Computed values

crystal  symmetry  system  experimental value  method  remark  result
Sc4RhAu2Ag(10-10)  R-3m, rhombohedral  film thickness 6.8 Å  -  HSE  -  density of states within about 0.2 eV of the Fermi energy 0.587 states/eV per atom
Hf2TeSe5  Pm  -  -  optB86b-vdW  doubtful: it includes the strain energy of another functional's geometry  mixing enthalpy with respect to P-1 HfTe3 and P-1 HfSe3 -9.891 meV per atom
La3CuSiS7  P6_3, hexagonal  -  -  vdW-DF2  -  calculated maximum gap around the Fermi energy 1.843 eV; calculated energy separation between the highest filled and lowest empty states 1.843 eV
Ag7Cu2(1 0 0)  P-1, triclinic  film thickness 19.2 Å  -  HISS  doubtful: it includes the strain energy of another functional's geometry  surface formation energy 1.03 J/m²
Ga4Al2P3Sb3  P3m1, trigonal  substitutional tin impurity at the gallium site (site 4 of 4), 1 out of 12  -  MACE-MPA-0+D3(BJ) (machine-learned potential)  -  substitution energy 0.70 eV
ZnIr2Se4  I4_1/amd, tetragonal  substitutional antimony impurity at the selenium site, 1 out of 16  -  r²SCAN  -  calculated maximum gap around the Fermi energy 0.521 eV; calculated energy separation between the highest filled and lowest empty states 0.000 eV
Sc2RuCo(1 1 0)  P4/mmm, tetragonal  film thickness 6.6 Å  -  HSE  -  density of states within about 0.2 eV of the Fermi energy 0.697 states/eV per atom
La2AuGa7  P-4m2, tetragonal  neutral missing lanthanum atom, 30 atoms/cell  -  GGA-PBEsol  -  density of states within about 0.4 eV of the Fermi energy 0.338 states/eV per atom
PtPdSe4  C2/m, monoclinic  sheet, 1-layer  -  optB86b-vdW  -  E_vac − E_VBM 5.67 eV
Ba4SrCaO6  C2/m, monoclinic  -  -  r²SCAN  -  mixing enthalpy with respect to C2/m Sr5CaO6 and C2/m Ba5CaO6 11.26 meV per atom
Ga6As5Sb  Pmm2  Si substituting for As (site 2 of 3), 1 in 20  -  GGA-PBEsol  doubtful  substitution energy 0.98 eV
hexagonal Ga2S3  -  substitutional arsenic impurity at the gallium site (site 1 of 2), 1 out of 12  undoped Ga2S3 (Cc): band gap 2.8 eV  DD-RSH-CAM  -  calculated maximum gap around the Fermi energy 2.996 eV; calculated energy separation between the highest filled and lowest empty states 2.996 eV